{"formula": "AlN", "case": "C_N center, charge +1, spin 1, about C1 symmetry, nucleus: N with 4 Al at 1.85 to 1.92 Å, 3.14 Å from the atom with the most spin, mean of 2 alike", "xc": "r2SCAN on HSE06 geometries", "remark": "in a test radical the isotropic part was over 25% off the all-electron value", "¹⁴N Fermi contact hyperfine constant [MHz]": 2.52, "axial part b of the ¹⁴N hyperfine interaction (A∥ = a_iso + 2b) [MHz]": 1.64}
{"formula": "β-Si3N4", "sg": "P63/m", "case": "B on Si's site, charge 0, spin 1/2, about Cs symmetry, nucleus: N with 3 Si at 1.74 to 1.75 Å, 2.81 Å from the atom with the most spin, mean of 2 alike", "xc": "PBEsol on HSE06 geometries", "¹⁴N Fermi contact hyperfine constant [MHz]": 3.68, "axial part b of the ¹⁴N hyperfine interaction (A∥ = a_iso + 2b) [MHz]": 4.85, "e²Qq/h (¹⁴N) [MHz]": -1.41, "∫(ρ↑ − ρ↓) dV over the atom's Voronoi cell [electrons]": 0.092}
{"formula": "GaN", "case": "Ga_N center, charge 0, spin 1, about C3v symmetry, nucleus: N with 4 Ga at 1.92 to 1.97 Å, 3.39 Å from the atom with the most spin, mean of 3 alike", "xc": "PBEsol on HSE06 geometries", "¹⁴N Fermi contact hyperfine constant [MHz]": 2.99, "axial part b of the ¹⁴N hyperfine interaction (A∥ = a_iso + 2b) [MHz]": 0.94, "∫(ρ↑ − ρ↓) dV over the atom's Voronoi cell [electrons]": 0.035}
{"formula": "sinoite (Si2N2O)", "case": "N_O-V_O, charge +2, spin 1/2, about Cs symmetry, nucleus: N with 3 Si at 1.70 to 1.73 Å, 2.78 Å from the atom with the most spin, mean of 2 alike", "xc": "HSE06", "¹⁴N Fermi contact hyperfine constant [MHz]": 1.56, "axial part b of the ¹⁴N hyperfine interaction (A∥ = a_iso + 2b) [MHz]": 1.97, "e²Qq/h (¹⁴N) [MHz]": -2.02, "η": 0.01, "∫(ρ↑ − ρ↓) dV over the atom's Voronoi cell [electrons]": 0.031, "s-orbital spin population in the atom's PAW sphere [electrons]": 0.001}
{"formula": "c-BN", "case": "V_B center, charge -1, spin 1, about Cs symmetry, nucleus: N with 3 B at 1.49 to 1.51 Å, 2.76 Å from the atom with the most spin", "xc": "DD-PBE0 on HSE06 geometries", "¹⁴N Fermi contact hyperfine constant [MHz]": 19.1, "axial part b of the ¹⁴N hyperfine interaction (A∥ = a_iso + 2b) [MHz]": 9.59, "e²Qq/h (¹⁴N) [MHz]": -0.56, "∫(ρ↑ − ρ↓) dV over the atom's Voronoi cell [electrons]": 0.357}